Calculated properties

trimethylsilyl chloride on clean Re(0001), adsorbed as the whole molecule, 0.95 per square nanometre
functional: rev-vdW-DF2
remark: at best metastable, as a reacted form is lower in r2SCAN+rVV10
shortest bond from adsorbate Cl to surface Re: 2.67 Å